DFT results

Al₄N₃P in P4̄3m / PET-OMat-S (machine-learned potential) / ΔE_f -0.97 eV atom⁻¹
pyrite-type CdS₂ / PBEsol / V/N 20.4 Å3/atom
CoZn in P6̄m2 / r²SCAN / net magnetic moment μ 0.86 μ_B/atom
ordered Si₀.₅Ge₀.₂₅Sn₀.₂₅ in P3m1, +2.4% isotropic strain within the (101̄0) plane / SCAN / N(E) within ~0.2 eV of E_F 0.026 states/eV per atom